First-principles data

Compound	Symmetry	Case	Method	Remark	Result	experimental value
Cs₂Zn₃SnP₄	C222, No. 21	temperature: 300	r²SCAN+rVV10	-	largest eigenvalue of κ_lat (r2SCAN, phonon BTE, T = 300 K) 2.35 W/m·K; direction-averaged phonon thermal conductivity of the isotopically pure crystal at room temperature from the Boltzmann transport equation with r2SCAN 2.02 W/m·K; four-phonon scattering fraction for heat-carrying modes at room temperature from the Boltzmann transport equation with r2SCAN 12.0 %; mean free path above which phonons carry half of the heat at room temperature (Boltzmann transport, r²SCAN) 20.2 nm; r2SCAN-BTE κl ∥ a at room temperature 1.42 W/m·K; r2SCAN lattice thermal conductivity κL in the b direction at room temperature from the phonon Boltzmann equation 2.35 W/m·K	-
α-GaPO4	P3121	-	r²SCAN	-	largest eigenvalue of κ_lat (r2SCAN, phonon BTE, T = 300 K) 4.55 W/m·K	-
CuGaTeS	Cc	-	r²SCAN	-	largest eigenvalue of κ_lat (r2SCAN, phonon BTE, T = 300 K) 8.98 W/m·K	-
sphalerite-type cadmium selenide	-	temperature: 300	r²SCAN+rVV10	-	largest eigenvalue of κ_lat (r2SCAN, phonon BTE, T = 300 K) 7.10 W/m·K; direction-averaged phonon thermal conductivity of the isotopically pure crystal at room temperature from the Boltzmann transport equation with r2SCAN 7.33 W/m·K; four-phonon scattering fraction for heat-carrying modes at room temperature from the Boltzmann transport equation with r2SCAN 41.6 %; mean free path above which phonons carry half of the heat at room temperature (Boltzmann transport, r²SCAN) 147.8 nm; r2SCAN-BTE κl ∥ a at room temperature 7.10 W/m·K; r2SCAN lattice thermal conductivity κL in the b direction at room temperature from the phonon Boltzmann equation 7.10 W/m·K	CdSe (hexagonal, point group 6mm, P63mc): thermal conductivity 6.2 W/(m K) (single crystal, in the basal plane, 293 K)
In₆WO₁₂	R3̄, No. 148	-	r²SCAN	-	largest eigenvalue of κ_lat (r2SCAN, phonon BTE, T = 300 K) 4.04 W/m·K	-
CsLa₂CuSe₄	Cmcm, No. 63	-	r²SCAN	-	largest eigenvalue of κ_lat (r2SCAN, phonon BTE, T = 300 K) 2.15 W/m·K	-
Lu3InS6	Cmc21	-	r²SCAN+rVV10	-	largest eigenvalue of κ_lat (r2SCAN, phonon BTE, T = 300 K) 3.38 W/m·K	-
orthorhombic SiAs2	Pbam	-	r²SCAN+rVV10	-	largest eigenvalue of κ_lat (r2SCAN, phonon BTE, T = 300 K) 42.80 W/m·K	-
ordered Sc₁.₅Al₀.₅N	Cmcm, No. 63	temperature: 300	r²SCAN	without scattering by electrons or spins; metallic, and in good metals electrons carry most of the heat; the lattice part leaves out scattering by electrons, so may be too high	largest eigenvalue of κ_lat (r2SCAN, phonon BTE, T = 300 K) 17.60 W/m·K; direction-averaged phonon thermal conductivity of the isotopically pure crystal at room temperature from the Boltzmann transport equation with r2SCAN 13.78 W/m·K; r2SCAN-BTE κl ∥ a at room temperature 17.60 W/m·K; r2SCAN lattice thermal conductivity κL in the b direction at room temperature from the phonon Boltzmann equation 7.91 W/m·K; lattice thermal conductivity along the c axis at room temperature (BTE, r2SCAN) 15.82 W/m·K	-
copper magnesium tin selenide (Cu₂MgSnSe₄)	I4̄, No. 82	-	r²SCAN	-	largest eigenvalue of κ_lat (r2SCAN, phonon BTE, T = 300 K) 4.71 W/m·K	-
Li2ZnSnSe4	I-42m	-	r²SCAN+rVV10	-	largest eigenvalue of κ_lat (r2SCAN, phonon BTE, T = 300 K) 11.74 W/m·K	-
Bi₃W₂AsO₁₂	P1, No. 1	-	r²SCAN	-	largest eigenvalue of κ_lat (r2SCAN, phonon BTE, T = 300 K) 2.56 W/m·K	-
Li2ZnSnTe4	I-42m	-	r²SCAN	-	largest eigenvalue of κ_lat (r2SCAN, phonon BTE, T = 300 K) 8.01 W/m·K	-
Cd5Se4S	Imm2	-	r²SCAN+rVV10	-	largest eigenvalue of κ_lat (r2SCAN, phonon BTE, T = 300 K) 5.29 W/m·K	-
lutetium carbodiimide (Lu₂(CN₂)₃)	R3̄c, No. 167	-	r²SCAN	-	largest eigenvalue of κ_lat (r2SCAN, phonon BTE, T = 300 K) 4.68 W/m·K	-
CaPtO3	Cmcm	-	r²SCAN	-	largest eigenvalue of κ_lat (r2SCAN, phonon BTE, T = 300 K) 46.63 W/m·K; increase in κL from natural abundance to isotopically pure at room temperature in r2SCAN 1.48 %	-